Computed values

crystal & case & theory & remark & result \\
\hline
ligand redistribution HfI₄(g) + Zn(C₂H₅)₂(g) → Hf(C₂H₅)I₃(g) + Zn(C₂H₅)I(g) & - & ωB97X-D3(BJ) & - & new Hf–C bond length in the first product 2.15 angstrom; MBO of the newly formed Hf–C bond in product 1 1.07; q_Hf (Hirshfeld, product 1) 0.46 e; r(Zn–I) for the bond formed in the second product 2.42 angstrom; Mayer bond order of the second product's new zinc–iodine bond 1.10; Hirshfeld atomic charge of Zn in the second reaction product 0.45 e \\
transition state of the gas-phase reaction Hf(N(CH3)2)3Cp + cyclo[CH2SiH2CH2SiH2] → Hf(CH2SiH2CH2SiH2(cyclo[CHCHCHCHCH]))(N(CH3)2)3 & singlet path; second reactant: a molecular model of a carbosilane ring of two Si; surface modeled: a low-k organosilicate & ωB97X-D3(BJ) & another of the model's groups binds in the highest saddle, which may lie too low & distance between the Hf and C atoms of the bond being broken 2.56 angstrom; breaking-bond Hf-C MBO 0.70; distance between the Si and C atoms of the bond being broken 2.00 angstrom; breaking-bond Si-C MBO 0.80; r(Hf–C) for the bond being formed 2.63 angstrom; Mayer bond order of the forming Hf-C bond 0.30 \\
transition state of the gas-phase reaction Hf(CH3O)(MeCp)2(CH3) + Si(O)(OSiH3)2 → Hf(OSi(OSiH3)2(cyclo[C(CH3)CHCHCHCH]))(CH3O)(MeCp)(CH3) & singlet path; second reactant: a molecular model of a silanone, which is an Si=O; surface modeled: silica & ωB97X-D3(BJ) & - & distance between the Hf and C atoms of the bond being broken 2.49 angstrom; breaking-bond Hf-C MBO 1.15; r(Hf–O) for the bond being formed 2.29 angstrom; Mayer bond order of the forming Hf-O bond 0.34; r(Si–C) for the bond being formed 3.14 angstrom; Mayer bond order of the forming Si-C bond 0.05 \\
gas-phase reaction HfCp2Cl2 + cyclo[CH2SiH2CH2SiH2] → Hf(CH2SiH2CH2SiH2(cyclo[CHCHCHCHCH]))CpCl2 & second reactant: a molecular model of a carbosilane ring of two Si; surface modeled: a low-k organosilicate & ωB97X-D3(BJ) & - & reacting Hf-C bond length in reactant 1 2.48 angstrom; Hf-C Mayer BO (reacting bond, reactant 1) 1.80; net charge on the Hf atom in reactant 1 by Hirshfeld partitioning 0.51 e; second reactant's reacting Si–C bond length 1.89 angstrom; Mayer bond order of the reacting Si-C bond in the second reactant 1.03; partial atomic charge (Hirshfeld) on the reacting silicon of the second reactant 0.34 e \\
gas-phase reaction HfCp2Cl2 + cyclo[OSiH2OSiH2] → Hf(OSiH2OSiH2(cyclo[CHCHCHCHCH]))CpCl2 & second reactant: a molecular model of a siloxane ring of two Si; surface modeled: silica & ωB97X-D3(BJ) & - & reacting Hf-C bond length in reactant 1 2.48 angstrom; Hf-C Mayer BO (reacting bond, reactant 1) 1.80; net charge on the Hf atom in reactant 1 by Hirshfeld partitioning 0.51 e; second reactant's reacting Si–O bond length 1.68 angstrom; Mayer bond order of the reacting Si-O bond in the second reactant 1.06; partial atomic charge (Hirshfeld) on the reacting silicon of the second reactant 0.5 e \\